The band of the symmetric N-H stretch of hydrogen-bonded NH2 bonded to Si (the higher in wavenumber of 2 such; 2 modes per cell) at the reacting site after the step N-MoF5* + N2H4 → N-MoF4(NHNH2)* + HF (earlier: MoF6 binds at N-H and loses F as HF; one surface proton had also moved) on (0001) surface of β-Si3N4 bearing 6.0 NH2 and 6.0 NH per square nanometer (1.5 nm² cell) was studied in r2SCAN+rVV10 (remark: such values missed their lab check in r2SCAN+rVV10; the product may have lower forms), where its lowest harmonic frequency in the band equals 3507 cm⁻¹ and its harmonic wavenumber of the highest mode in the band equals 3529 cm⁻¹.
substitutional Ir at the Ru site 1.3 Å below the Al-terminated RuAl(100) surface was studied in RPBE on rescaled rev-vdW-DF2 geometries (remark: the same calculation in rev-vdW-DF2 missed its lab check on pure metals; reference state: run without spin, though it may be magnetic), where its E_segr from a like site at 4.3 Å depth to this site (negative if exothermic) equals 0.21 eV.